First-principles data

With ωB97X-D3(BJ), we obtain for the gas-phase protolysis In(CH3)2(NH2) + NH3 → In(CH3)(NH2)2 + CH4 an internuclear separation of the reacting In–C bond in the first reactant of 2.14 Å, an In–C Mayer bond order in the first reactant (reacting bond) of 1.05, an In Hirshfeld charge (first reactant) of 0.61 e, a d(H–N) of the reacting bond in the second reactant of 1.01 Å and a MBO(H–N) for the reacting bond in the second reactant of 1.00.